Simulation summary

the gas-phase dissociative ionization e⁻ + GeF4(SMe2) → GeF4⁺ + Me2S + 2 e⁻ was studied in PBE0-D3(BJ)//ωB97X-D3(BJ) (remark: not checked against measurements), where its thermodynamic threshold energy at 0 K equals 15.04 eV.
Within PBE0-D3(BJ)//ωB97X-D3(BJ), the gas-phase oxidative addition Ir(MeCp) + H2O → IrH(MeCp)(OH) (remark: the same calculation in ωB97M-V missed its lab check on activation energies; strong spin-orbit coupling is left out) is found to have an enthalpic barrier at 298 K from infinitely separated reactants along the singlet reaction path of -62.0 kJ/mol.